compound & symmetry & case & theory & remark & result \\
\hline
Cd_i in a-SiCN:H ([H] = 39 at.%) & - & E$_F$ = E$_g$/2 above the VBM & PBEsol on r2SCAN geometries & not checked against measurements; the glass is a bond-switching model; no lower charge was tried & preferred charge state 0.00 e \\
amorphous InGaZnO4 (cooled at 270 K/ps) & - & O atom (bonded to 1 In and 2 Ga; 2.93 Å from the defect) at interstitial H (charge -1; as H on metal; nearest metals Ga at 1.6 Å, Ga at 2.2 Å, In at 2.2 Å, Ga at 2.8 Å and Zn at 3.0 Å) & r2SCAN & such values missed their lab check; a learned potential made the glass; usually not the lowest form at this charge & C_Q(¹⁷O) 5.16 MHz; η (EFG) 0.88 \\
reaction Al(N(CH3)2)2(Cp)* → Al(N(CH3)2)2* + (Cp)* on Al-terminated γ-TiAl(110) & - & - & r2SCAN+rVV10//rev-vdW-DF2 & this method puts whole depositions too far uphill; the slab's lower magnetic state isn't used & reaction energy at infinite separation of the adsorbed species -0.24 eV \\
Si DB with Si_2O backbonding near the HfO$_2$/Si(001) interface & - & 0.6 Å into the Si from interface 2, the lower (001) face of Si against HfO2, total charge 0, reaction: Si-H + H′2 → Si-H′ + HH′ & r2SCAN & one path at one site in one model; the same calculation in HSE06 missed its lab check & energy of the transition state with respect to a lone neutral passivated site and a free H$_2$ molecule 2.15 eV \\
clean (0001) surface of ruthenium & - & reaction HfCp(NMe2)3 → Hf(C5H5)(NMe2)2* + NMe2* (HfCp(NMe2)3 = (cyclopentadienyl)tris(dimethylamido)hafnium) at a full inhibitor layer of HCOOH (bound by HCOOH → CHO2* + ½ H2; 7.6 per nm²), less one molecule per cell,, surface cell area 1.57 nm² & rev-vdW-DF2//r2SCAN+rVV10 & not checked against measurements; the inhibitors move aside, over an unknown barrier & final-state energy with products adsorbed, relative to reactants at infinite separation -0.58 eV \\
4H-SiC & - & $\mathrm{C_{Si}}$–$\mathrm{H_{i}}$, global-minimum configuration found for each charge state & HSE06 & not checked against measurements & lowest eigenvalue of the elastic dipole tensor in charge state +1, with the Fermi level at the VBM (positive for lattice expansion) -15.9 eV; P$_2$ (principal elastic dipole components ordered P$_1$ ≤ P$_2$ ≤ P$_3$, positive = expansive), q = +1, E$_F$ = E$_{VBM}$ -9.7 eV; maximum eigenvalue of the elastic dipole tensor P$_{ij}$ for q = +1 and E$_F$ = E$_{VBM}$ (positive = expansive) 9.8 eV \\
non-crystalline In–Ga–Zn oxide with [In]:[Ga]:[Zn] = 4:1:1 & - & O atom (bonded to 2 In, 1 Ga and 1 Zn at 1.89 to 2.28 Å), quenched structure 4, no defects & LAK on r2SCAN geometries & such values missed their lab check; a learned potential made the glass & C_Q(¹⁷O) 3.28 MHz \\
H-transfer step from adsorbed SiH$_2$I$_2$ to the Cu(111) surface, SiH$_2$I$_2$* → SiHI$_2$* + H* & - & - & rev-vdW-DF2 & this method missed its lab check; an adsorbate has partly split; the barrier may be far too high, as the path may not begin at the reactant's lowest pose; it probably has a faster way to split; only an estimate, as no saddle converged; a reactant or product has no intact minimum & barrier height from the adsorbed reactant to the transition state 0.58 eV \\
Cl-transfer step from adsorbed SiH$_2$Cl to the Mo(321) surface, SiH$_2$Cl* → SiH$_2$* + Cl* & - & - & r2SCAN+rVV10//rev-vdW-DF2 & not checked against measurements & reaction energy at infinite separation of the adsorbed species -1.18 eV \\
gas-phase oxidative addition Ru(cod)(CO)2 + SiH4 → RuH(SiH3)(cod)(CO)2 & - & cod: 1,5-cyclooctadiene & ωB97X-D3(BJ) & the path may end in a higher isomer of the product & ΔS of reaction at 1 bar and 298 K -164.3 J/(mol K); ΔZPE of reaction 12.3 kJ/mol \\
cubic BAs & F$\bar{4}$3m, No. 216 & glide on (111) with slip vector 1/2[1$\bar{1}$0], shuffle plane, 3% compression along the slip-plane normal, work done against that constant stress included & HSE06 on r2SCAN geometries & not checked against measurements & γ$_{usf}$, relaxed parallel as well as perpendicular to the slip plane 3349 mJ/m² \\
AlMe2Cl adsorbed on bare cubic TaN(100), distorted & - & non-dissociative adsorption, θ = 0.65 nm⁻² & r2SCAN+rVV10 & the thin slab distorts; the surface is metastable, as it has a lower form & surface deformation energy 0.40 eV; adsorbate deformation energy 0.94 eV; adsorbate-surface interaction energy relative to the deformed fragments -4.14 eV; E$_c$^nl contribution to E$_{ads}$ -0.47 eV \\
thiophene adsorbed on Si(100)-(2×1), with one OH and one H on each dimer, and every OH on the same side of the row & - & non-dissociative adsorption, θ = 0.85 nm⁻² & r2SCAN+rVV10 in VASP & not checked against measurements & adsorption energy E$_{ads}$ (negative = exothermic) -0.47 eV \\
cubic diamond (C) & - & point defect $\mathrm{C_{i}}$, charge +1, spin 1/2, about D2 symmetry, nucleus: C with 4 C at 1.41 to 1.58 Å, 1.41 Å from the atom with the most spin, mean of 4 alike & HSE06 & - & isotropic ¹³C hyperfine coupling constant 18.4 MHz; dipolar part of the ¹³C hyperfine interaction, (A∥ − A$_{iso}$)/2 3.60 MHz; Voronoi spin population of the atom 0.017 electrons; PAW-sphere s spin population of the atom 0.002 electrons; integrated p spin density inside the atomic PAW sphere 0.002 electrons \\
gaseous Nb(OMe)2 & - & name: dimethoxoniobium & CCSD(T)//ωB97X-D3(BJ) & not checked against measurements & vertical IE 6.87 eV; adiabatic ionization energy 6.80 eV; EA_ad 0.54 eV; anion vertical electron detachment energy (VEDE) 0.55 eV \\
cubic Mo$_3$Al & Pm$\bar{3}$n, No. 223 & point defect $\mathrm{V_{Al}}$ & r2SCAN & this method missed its lab check on diffusion in compounds & E$_f$,eff (300 °C, stoichiometric composition) 3.08 eV \\
non-crystalline In–Ga–Zn oxide with [In]:[Ga]:[Zn] = 1:4:1 & - & In atom (bonded to 5 O at 2.02 to 2.24 Å), quenched structure 1, no defects & r2SCAN & such values missed their lab check, which had only other elements; a learned potential made the glass & C_Q (e²qQ/h) of ¹¹⁵In 144 MHz; η (EFG) 0.81 \\
OH-terminated α-Al$_2$O$_3$(0001) with a bridging OH density of 15.3 nm⁻² & - & ordered monolayer of the silanetriol C11H26O3Si (O-H* + R-Si(OH)3 → O-Si(OH)2R* + H2O, R = undecyl), 5.11 molecules per square nanometre, with 1 in the computational cell & rev-vdW-DF2 & this kind of calculation missed its lab check; such changes were mostly too negative; the silanes aren't cross-linked & WF shift vs. uncoated substrate (flat-band vacuum-level step) 0.94 eV \\
α-quartz SiO2 & P3221 & As on Si's site next to Ge on Si's site, charge +1 & r2SCAN & such values missed their lab check & Si 2p initial-state CLS (binding-energy scale, perfect-crystal reference) of one atom at a distance of 4.4 Å from the defect centre 0.63 eV; O 1s initial-state CLS (binding-energy scale, perfect-crystal reference) of one atom at a distance of 5.0 Å from the defect centre 0.66 eV \\
gaseous IrH(PF3)2⁻ & - & doublet, anion of: hydridobis(trifluorophosphine)iridium & ωB97X-D3(BJ) & - & lowest Hirshfeld spin population on one trifluorophosphine ligand 0.11; highest Hirshfeld spin population on one trifluorophosphine ligand 0.17 \\
Hf-doped Cu(111)/bcc Ta(110) coincidence interface & - & solute coverage 1 atom per 0.78 nm², 14:10 coincidence cell, 10.2° rotation, Ta strained 3.1% and -2.7% & RPBE & the same calculation in r2SCAN missed its lab check; an idealized interface, with no sites tried inside the Ta; the conductor would break within itself first & Δ(2γ_int) per solute atom in the Rice-Wang model, solute on the Ta fracture surface (negative = embrittling) 1.07 eV \\
TiN(001)/a-HfO$_2$/TiN(001) stack with 5.2 extra O atoms per nm² & - & added O atom (bonded to 6 Ti at 2.19 to 2.24 Å; 4.3 Å into the electrode from the electrode's outer plane) at O on N's site (4.3 Å into the electrode from the electrode's outer plane) in a stack & LAK ΔSCF on r2SCAN geometries & atoms' shifts narrowly missed their lab check; one small model of the interface; the stack has a lower, rebuilt form; the shift's zero is unsure by a few tenths of an eV; includes this model's interface dipole & O 1s core-level shift (CLS) referenced to the average binding energy 3 to 5.5 Å from the metal in amorphous HfO$_2$ with the defect absent 1.52 eV \\
pristine platinum (111) surface & - & one impact of a neutral 6.8 eV Xe atom, approach at 45° from perpendicular, extrapolated incoming path passing two first-layer Pt atoms at 1.17 and 1.94 Å, target temperature 0 K, depth increasing inward from the highest host atom & r2SCAN molecular dynamics & one trajectory, not a mean & ΔPE at 1.3 fs -0.07 eV; ΔPE at 24 fs -0.11 eV; ΔPE at 44.4 fs -0.10 eV; ΔPE at 64.9 fs 0.07 eV; ΔPE at 85.9 fs 0.62 eV; ΔPE at 108.7 fs 2.40 eV \\
one nickel atom incorporated on the molybdenum sublattice of Mo$_3$Si at 2.4 Å below the silicon-terminated (110) face & - & - & r2SCAN+rVV10 on rescaled rev-vdW-DF2 geometries & the same calculation in rev-vdW-DF2 missed its lab check on pure metals & E$_f$(Ni_Mo) referenced to solid Mo and FM bulk Ni 0.79 eV; energy of the impurity at this site relative to the same kind of site 4.1 Å deep (negative means more stable here) -0.50 eV \\